First-principles data

Calculations on Sr2HgAsSb (Cmc21) with HSEsol yield a theoretical band gap of 0.4 eV.
With HSE06+D3, we obtain for Mg2Al2S3Te2 (P-3m1) a theoretical band gap of 3.0 eV.
Calculations on Ca1 Sc1 Se2 (R3̄m, rhombohedral) with PBEsol yield a theoretical band gap of 0.0 eV.
Calculations on Ag3 Pt5 (Amm2, orthorhombic) with HISS yield a theoretical band gap of 0.0 eV.
With PBEsol, we obtain for Ag4 Cd2 Ge1 S4 Se4 Si1 (Amm2, orthorhombic) a theoretical band gap of 0.2 eV.
Calculations on Cd1 Pb4 S3 Se2(100) surface (I4mm, tetragonal) (t_film = 4.2 Å) with HSE06 yield a theoretical band gap of 2.4 eV.
With HSE06, we obtain for Cu1 Nb1 Pt1(112̄0) surface (P6̄m2, hexagonal) (t_film = 10.8 Å) a theoretical band gap of 0.0 eV.
Calculations on Cs2MoO2S2 (C2/c) with rSCAN yield a theoretical band gap of 2.7 eV.
With r²SCAN, we obtain for Ta5 W3 (R32, rhombohedral) a theoretical band gap of 0.0 eV.
Calculations on the (100) surface of SrAg4 (I4/mmm) (4.3 Å film) with HSE06 (remark: doubtful) yield a theoretical band gap of 0.3 eV.
With PBEsol+DMFT, we obtain for Fe2 Pr1 Si2(101) surface (I4/mmm, tetragonal) (t_film = 3.6 Å) (remark: 4f levels left out) a theoretical band gap of 0.0 eV.
With HSE06, we obtain for Ca1 Cu3 O12 Si4 (Im3̄, cubic) a theoretical band gap of 4.2 eV.